Formula	Space group	Method	Strongest infrared line [cm-1]	Strongest infrared line's intensity [km/mol]	Total infrared intensity [km/mol]	Highest polar longitudinal frequency [cm-1]
CdBeO2	I-42d	r2SCAN	700	1420	2939	857